First-principles data

cadmium selenochromite spinel by r²SCAN+rVV10 -> formation energy per atom -0.83 eV atom⁻¹
Na2ZrTeO6 (space group P2_1/c), (112) facet by r²SCAN -> surface energy 1.43 J/m2
Na2Ba2In (space group P4/mbm) by r²SCAN -> theoretical density 3.57 g/cm^3, energy above the convex hull of competing phases 163 meV/atom, E_coh 1.82 eV atom⁻¹, density of states at the Fermi level 0.99 per eV per atom
Ba4Sc3O10 (space group I4/mmm) by r²SCAN (remark: the magnetic order is undecided) -> net magnetization 0.18 μB per atom